{"formula": "Cu2CoO4", "sg": "Fd-3m", "xc": "r2SCAN+U", "magnetic moment [μB/atom]": 0.14}
{"formula": "Ti₂BN", "sg": "Cmcm, no. 63", "case": "(111) surface", "xc": "r²SCAN", "work function [eV]": 3.60}
{"formula": "MnFe₆Ga₃", "sg": "P2₁/m, no. 11", "xc": "r²SCAN", "magnetic moment [μB/atom]": 1.86}
{"formula": "AlTaO4", "sg": "Pbcn", "observed": "density 7.47 g/cm³ (alumotantite)", "xc": "r²SCAN", "density [g/cm³]": 7.52, "energy above competing phases [meV/atom]": -27, "cohesive energy [eV/atom]": 7.03}
{"formula": "Sc2Zr3N4", "sg": "C2/m", "case": "(40-1) surface", "xc": "r²SCAN", "work function [eV]": 2.65}
{"formula": "Ho₃GaTe₂", "sg": "Immm, no. 71", "xc": "r2SCAN+rVV10", "volume [Å³/atom]": 27.3}
{"formula": "Hf2ZrN", "sg": "P63/mmc", "case": "(10-11) surface", "xc": "r²SCAN", "surface energy [J/m2]": 1.94}
{"formula": "Ba3BiO", "sg": "P63/mmc", "xc": "r²SCAN", "density [g/cm³]": 6.49, "energy above competing phases [meV/atom]": 87, "cohesive energy [eV/atom]": 3.91, "states at Fermi level [per eV per atom]": 0.63}
{"formula": "In5SnAs3Te", "sg": "P1", "xc": "r2SCAN+rVV10", "bulk modulus [GPa]": 50}
{"formula": "LaCoN₃", "sg": "P4bm, no. 100", "xc": "r²SCAN", "volume [Å³/atom]": 11.8}
{"formula": "Rb₂NaTmCl₆", "sg": "Fm-3m, no. 225", "xc": "r2SCAN+rVV10", "formation energy [eV/atom]": -2.48}
{"formula": "KSc₅Se₈", "sg": "C2/m, no. 12", "xc": "r2SCAN+rVV10", "formation energy [eV/atom]": -1.95}
{"formula": "Ga₂Ge₂S₅", "sg": "Pna2₁, no. 33", "xc": "r²SCAN", "formation energy [eV/atom]": -0.56}
{"formula": "tantalum(V) oxide", "sg": "C2, no. 5", "observed": "Ta2O5 (phase not stated): refractive index 2.27 (at 488 nm)", "xc": "r2SCANh, of the electrons alone, at long wavelengths", "birefringence": 0.322, "refractive index": 2.263}
{"formula": "KZn₄Sb₃O₁₂", "sg": "R3, no. 146", "case": "temperature: 300, mass of: K, mass: 156.0", "xc": "Boltzmann equation in r2SCAN, with K's mass set to 156", "mean lattice thermal conductivity at 300 K by the Boltzmann equation in r2SCAN, with one element's mass changed [W/(m K)]": 3.29, "lattice thermal conductivity in its best direction at 300 K by the Boltzmann equation in r2SCAN, with one element's mass changed [W/(m K)]": 3.46, "lattice thermal conductivity in its worst direction at 300 K by the Boltzmann equation in r2SCAN, with one element's mass changed [W/(m K)]": 3.20, "ratio of the best direction's lattice thermal conductivity to the worst's at 300 K by the Boltzmann equation in r2SCAN, with one element's mass changed": 1.08, "mean lattice thermal conductivity with one isotope of each element at 300 K by the Boltzmann equation in r2SCAN, with one element's mass changed [W/(m K)]": 3.33, "mean width of the phonons, as a share of their frequency, at 300 K by the Boltzmann equation in r2SCAN, with one element's mass changed [%]": 1.47}
{"formula": "Sc₅Ge₃", "sg": "P6₃/mcm, no. 193", "xc": "GGA-PBEsol", "resistivity at 300 K [μΩ cm]": 85.7}
{"formula": "MgV₃O₈", "sg": "P2₁/c, no. 14", "xc": "r2SCAN+U", "remark": "the magnetic order is undecided", "magnetic moment [μB/atom]": 0.08}
{"formula": "YBiTe₃", "sg": "R3m, no. 160", "xc": "r2SCAN+rVV10", "lattice thermal conductivity along a at 300 K by the Boltzmann equation in r2SCAN [W/(m K)]": 2.87, "lattice thermal conductivity along b at 300 K by the Boltzmann equation in r2SCAN [W/(m K)]": 2.87, "lattice thermal conductivity along c at 300 K by the Boltzmann equation in r2SCAN [W/(m K)]": 0.94, "free path beyond which half of the heat is carried at 300 K by the Boltzmann equation in r2SCAN [nm]": 36.1, "mean lattice thermal conductivity with one isotope of each element at 300 K by the Boltzmann equation in r2SCAN [W/(m K)]": 2.24, "share of the heat-carrying phonons' scattering that is by four-phonon collisions at 300 K by the Boltzmann equation in r2SCAN [%]": 6.9}
{"formula": "Pd₂AsTe", "sg": "P-6m2, no. 187", "xc": "r²SCAN", "root-mean-square Fermi velocity [10⁵ m/s]": 7.14, "plasma frequency along a [eV]": 5.65, "plasma frequency along b [eV]": 5.65, "plasma frequency along c [eV]": 6.23}
{"formula": "sodium tetrafluorobromate(III)", "sg": "I4/mcm, no. 140", "case": "(112) surface", "xc": "r2SCAN+rVV10", "surface energy [J/m2]": 0.30}
{"formula": "CaRhBi", "sg": "Pnma, no. 62", "xc": "r2SCAN+rVV10", "volume [Å³/atom]": 22.8}
{"formula": "Sn₃Te₄", "sg": "R-3m, no. 166", "xc": "GGA-PBEsol", "volume [Å³/atom]": 30.7}
{"formula": "chalcopyrite magnesium silicon arsenide", "xc": "r2SCAN, at 300 K with vibrations", "volume at 300 K with vibrations by r2SCAN [Å³ per atom]": 23.55}
{"formula": "bismuth trioxide", "sg": "P-42₁c, no. 114", "observed": "density 9.14 g/cm³ (β, tetragonal); Bi2O3 (P21/c): cohesive energy 3.61 eV per atom (heats of formation)", "xc": "r2SCAN+rVV10", "density [g/cm³]": 9.25, "energy above competing phases [meV/atom]": 13, "cohesive energy [eV/atom]": 4.06}
{"formula": "Cr2SnTeO8", "sg": "Cmmm", "case": "temperature: 300", "xc": "HSE06", "remark": "without scattering by spins", "lattice thermal conductivity in its best direction at 300 K by the Boltzmann equation in HSE06 [W/(m K)]": 50.18, "mean lattice thermal conductivity with one isotope of each element at 300 K by the Boltzmann equation in HSE06 [W/(m K)]": 39.04, "lattice thermal conductivity along a at 300 K by the Boltzmann equation in HSE06 [W/(m K)]": 36.09, "lattice thermal conductivity along b at 300 K by the Boltzmann equation in HSE06 [W/(m K)]": 26.38, "lattice thermal conductivity along c at 300 K by the Boltzmann equation in HSE06 [W/(m K)]": 50.18}
{"formula": "InCrTeO₆", "sg": "P321, no. 150", "xc": "r2SCAN, with HSE06's ε∞", "largest longitudinal piezoelectric voltage coefficient [mV m/N]": 7.9, "largest coupling of a longitudinal thickness vibration [%]": 0.1, "largest coupling of a shear thickness vibration [%]": 0.3, "largest harvesting figure e31,f²/ε [GPa]": 0.7}
{"formula": "PbLa2Br2", "sg": "P-3m1", "xc": "HSEsol, of the electrons alone, at long wavelengths", "birefringence": 1.545, "refractive index": 3.331}
{"formula": "AgZn₂InS₄", "sg": "I-4, no. 82", "xc": "r²SCAN", "formation energy [eV/atom]": -0.77}
{"formula": "ZrNbC₂", "sg": "R-3m, no. 166", "xc": "GGA-PBEsol", "phonon-limited resistivity at 300 K along the best direction [μΩ cm]": 16.91, "ratio of the highest to the lowest resistivity by direction": 1.17, "phonon-limited resistivity at 77 K by Ziman's formula [μΩ cm]": 1.45, "rise of the phonon-limited resistivity with temperature at 300 K [% per K]": 0.468, "Drude lifetime of the electrons at 300 K [fs]": 8.5, "plasma energy in PBEsol [eV]": 5.56}
{"formula": "ZnSb2O6", "sg": "P42/mnm", "xc": "Boltzmann equation in the hybrid HSE06", "share of the lattice thermal conductivity that is tunnelling between modes at 300 K by the Boltzmann equation in HSE06 [%]": 1.80, "ratio of the best direction's lattice thermal conductivity to the worst's at 300 K by the Boltzmann equation in HSE06": 1.01, "lattice thermal conductivity in its worst direction at 300 K by the Boltzmann equation in HSE06 [W/(m K)]": 19.73, "mean width of the phonons, as a share of their frequency, at 300 K by the Boltzmann equation in HSE06 [%]": 1.03, "mean lattice thermal conductivity at 300 K by the Boltzmann equation in HSE06 [W/(m K)]": 19.79, "mean lattice thermal conductivity in HSE06 at 300 K in grains of 20 nm [W/(m K)]": 6.06}
{"formula": "BaCu", "sg": "P6₃/mmc, no. 194", "xc": "rev-vdW-DF2", "density [g/cm³]": 4.83, "energy above competing phases [meV/atom]": -42, "states at Fermi level [per eV per atom]": 0.53}
{"formula": "zinc cyanamide", "sg": "R-3m, no. 166", "xc": "r2SCAN+rVV10", "shear modulus [GPa]": 31, "Young's modulus [GPa]": 87}